Computed values

Crystal & Symmetry & Case & Theory & Remark & Result \\
\hline
YVO4 & I41/amd & Mo on V's site & r2SCAN with HSE06 band edges & further charges may be stable & (+/0) CTL above the VBM 3.51 eV; (+/0) CTL below the CBM 0.98 eV \\
monoclinic Zn$_{2}$HgTe$_{3}$ & No. 9 & Li substituting for Hg & r2SCAN+rVV10 with HSE06 band edges & - & (0/-) CTL above the VBM 0.03 eV; (0/-) CTL below the CBM 1.41 eV \\
rhombohedral Ag$_{3}$BO$_{3}$ & No. 167 & F substituting for O & r2SCAN with HSE06 band edges & - & (+/-) CTL above the VBM 1.93 eV; (+/-) CTL below the CBM 0.28 eV \\
cubic ordered Ga$_{0.25}$Al$_{0.75}$N & No. 215 & Mg substituting for Al & HSE06 hybrid DFT & further charges may be stable & (0/-) CTL above the VBM 0.76 eV; (0/-) CTL below the CBM 3.87 eV \\
cubic SnMg$_{6}$O$_{8}$ & No. 225 & N substituting for O, site 24e at 0.24 0 0 & HSE06 hybrid DFT & The perfect crystal gains by a distortion that a defect or a carrier set off in another calculation, so it is probably unstable at 0 K, and these numbers are for the undistorted form & (+/0) CTL above the VBM 1.11 eV; (+/0) CTL below the CBM 4.46 eV; (0/-) CTL above the VBM 2.33 eV; (0/-) CTL below the CBM 3.24 eV \\
trigonal Zn$_{2}$CaSb$_{2}$ & No. 164 & Sb-on-Zn antisite defect & HSE06 hybrid DFT & further charges may be stable & (+/-) CTL above the VBM 0.39 eV; (+/-) CTL below the CBM 0.11 eV \\
monoclinic HfO2 & P21/c & La on Hf's site next to Zr on Hf's site & HSE06 hybrid DFT & - & (2+/+) CTL above the VBM 0.21 eV; (2+/+) CTL below the CBM 5.48 eV; (+/0) CTL above the VBM 0.31 eV; (+/0) CTL below the CBM 5.38 eV; (0/-) CTL above the VBM 0.74 eV; (0/-) CTL below the CBM 4.95 eV \\
ZrSi2O6 & C2/c & Si vacancy & HSE06 hybrid DFT & - & (0/2-) CTL above the VBM 2.76 eV; (0/2-) CTL below the CBM 4.02 eV; (2-/4-) CTL above the VBM 4.66 eV; (2-/4-) CTL below the CBM 2.12 eV \\
tetragonal BaGe$_{2}$As$_{2}$ & No. 105 & Se substituting for As & HSE06 hybrid DFT & - & (+/0) CTL above the VBM 0.69 eV; (+/0) CTL below the CBM 0.01 eV \\
monoclinic RhAs$_{2}$ & No. 14 & Te substituting for As, site 4e at 0.34 0.63 0.13 & HSE06 hybrid DFT & further charges may be stable & (+/0) CTL above the VBM 0.71 eV; (+/0) CTL below the CBM 0.01 eV \\
TeO2 & C2/c & F on O's site & HSE06 hybrid DFT & - & (+/-) CTL above the VBM 2.68 eV; (+/-) CTL below the CBM 1.09 eV \\
monoclinic ordered AgBSe$_{0.5}$S$_{1.5}$ & No. 5 & H at an interstitial site & HSE06 hybrid DFT & - & (+/-) CTL above the VBM 1.08 eV; (+/-) CTL below the CBM 1.66 eV \\
orthorhombic CaSiN$_{2}$ & - & C substituting for N, site 8c at 0.15 0.72 0.04 & r2SCAN with HSE06 band edges & - & (+/0) CTL above the VBM 1.15 eV; (+/0) CTL below the CBM 3.59 eV; (0/-) CTL above the VBM 1.84 eV; (0/-) CTL below the CBM 2.90 eV \\
MgGa2Se2S2 & R-3m & N on Se's site & r2SCAN+rVV10 with HSE06 band edges & - & (+/0) CTL above the VBM 0.43 eV; (+/0) CTL below the CBM 1.95 eV; (0/-) CTL above the VBM 0.62 eV; (0/-) CTL below the CBM 1.76 eV \\
olivine-type SnMg$_{2}$S$_{4}$ & - & Cr substituting for Sn & r2SCAN with HSE06 band edges & - & (-/2-) CTL above the VBM 3.13 eV; (-/2-) CTL below the CBM 0.11 eV; (2-/4-) CTL above the VBM 3.14 eV; (2-/4-) CTL below the CBM 0.11 eV \\
monoclinic SI$_{2}$O$_{6}$ & No. 15 & Li at an interstitial site & r2SCAN+rVV10 with HSE06 band edges & further charges may be stable & (+/0) CTL above the VBM 2.08 eV; (+/0) CTL below the CBM 1.00 eV \\
monoclinic ordered CuAlTe$_{1.5}$S$_{0.5}$ & No. 5 & Mg substituting for Cu & HSE06 hybrid DFT & - & (+/-) CTL above the VBM 1.86 eV; (+/-) CTL below the CBM 0.20 eV \\
high-temperature clinoenstatite (MgSiO$_{3}$) & No. 15 & O monovacancy, site 8f at 0.12 0.25 0.16 & DD-RSH-CAM & further charges may be stable & (2+/0) CTL above the VBM 5.36 eV; (2+/0) CTL below the CBM 3.72 eV \\
hexagonal Sr$_{3}$BO$_{3}$P & No. 194 & P-on-B antisite defect & HSE06 hybrid DFT & further charges may be stable & (+/0) CTL above the VBM 0.12 eV; (+/0) CTL below the CBM 2.79 eV \\
orthorhombic BiSbSe3 & Pnma & Se vacancy, site 4c at 0.21 0.25 0.3 & r2SCAN+rVV10 with HSE06 band edges & further charges may be stable & (2+/0) CTL above the VBM 1.04 eV; (2+/0) CTL below the CBM 0.30 eV \\
monoclinic PdSeO$_{3}$ & No. 12 & F substituting for O, site 8j at 0.22 0.31 0.71 & DD-RSH-CAM & - & (+/0) CTL above the VBM 2.24 eV; (+/0) CTL below the CBM 1.49 eV; (0/-) CTL above the VBM 3.45 eV; (0/-) CTL below the CBM 0.28 eV \\
3C-SiC & F-43m & interstitial H & HSE06 hybrid DFT & - & (+/-) CTL above the VBM 1.77 eV; (+/-) CTL below the CBM 0.46 eV \\
LiNbO3-type ZnTiO3 & R3c & Co on Zn's site & HSE06 hybrid DFT & - & (3+/2+) CTL above the VBM 0.03 eV; (3+/2+) CTL below the CBM 4.54 eV; (2+/+) CTL above the VBM 0.65 eV; (2+/+) CTL below the CBM 3.92 eV; (+/0) CTL above the VBM 1.52 eV; (+/0) CTL below the CBM 3.05 eV \\
triclinic Hg$_{2}$P$_{2}$O$_{7}$·2H$_{2}$O & No. 2 & Li substituting for Hg, site 2i at 0.19 0.23 0.02 & r2SCAN with HSE06 band edges & further charges may be stable & (0/-) CTL above the VBM 1.37 eV; (0/-) CTL below the CBM 2.40 eV \\
AgCd2GaSe4 & I-42m & Ga on Cd's site & r2SCAN+rVV10 with HSE06 band edges & - & (+/0) CTL above the VBM 1.43 eV; (+/0) CTL below the CBM 0.01 eV \\
monoclinic BiSe$_{2}$ & No. 12 & Cl substituting for Se, site 4i at 0.35 0 0.39 & HSE06 hybrid DFT & - & (+/0) CTL above the VBM 1.03 eV; (+/0) CTL below the CBM 0.00 eV \\
orthorhombic Ag$_{2}$O$_{3}$ & No. 43 & Ag monovacancy & HSE06 hybrid DFT & - & (2+/+) CTL above the VBM 0.05 eV; (2+/+) CTL below the CBM 1.70 eV \\
rhombohedral CaCN$_{2}$ & No. 166 & S substituting for N & HSE06 hybrid DFT & - & (+/0) CTL above the VBM 2.76 eV; (+/0) CTL below the CBM 2.06 eV; (0/-) CTL above the VBM 3.07 eV; (0/-) CTL below the CBM 1.75 eV \\
MgZn3O4 & Cm & interstitial Zn & r2SCAN with HSE06 band edges & further charges may be stable & (2+/+) CTL above the VBM 2.85 eV; (2+/+) CTL below the CBM 0.22 eV; (+/0) CTL above the VBM 3.02 eV; (+/0) CTL below the CBM 0.05 eV \\
2H-SnS$_{2}$ & No. 164 & Sn-on-S antisite defect & HSE06 hybrid DFT & further charges may be stable & (4+/2+) CTL above the VBM 1.50 eV; (4+/2+) CTL below the CBM 0.81 eV; (2+/0) CTL above the VBM 1.83 eV; (2+/0) CTL below the CBM 0.49 eV \\
tetragonal MgK$_{2}$H$_{4}$ & No. 139 & Cu substituting for Mg & HSE06 hybrid DFT & further charges may be stable & (3+/2+) CTL above the VBM 0.63 eV; (3+/2+) CTL below the CBM 3.88 eV; (2+/+) CTL above the VBM 0.79 eV; (2+/+) CTL below the CBM 3.72 eV; (+/0) CTL above the VBM 2.44 eV; (+/0) CTL below the CBM 2.07 eV \\
trigonal In$_{2}$TeO$_{6}$ & No. 150 & Sn substituting for In, site 3f at 0.71 0 0.5 & r2SCAN with HSE06 band edges & - & (+/0) CTL above the VBM 3.06 eV; (+/0) CTL below the CBM 0.02 eV \\